HSE06 with spin-orbit coupling run on PoTeSe (space group Pmn2₁) finished: calculated band gap = 0.99 eV
DFT (r2SCAN) run on ordered Na₀.₅Li₀.₅NbO₂ (space group P3̄m1) finished: volume = 10.2 Å³/atom
DFT (r2SCAN) run on CrTa₄Si₃ (space group I4/mcm), (102)-oriented surface finished: surface energy = 2.68 J/m2
r²SCAN+rVV10 run on Cr₃BS₆ (space group R3̄) finished: volume = 16.9 Å³/atom